DFT results

crystal, space group, method, remark, E_form [eV per atom]
CoMgO2, P4/mmm, BLYP, not the ground state, -1.8
BaSr2Ga, P4mm, OFR2, doubtful: it includes the strain energy of another functional's geometry, -0.2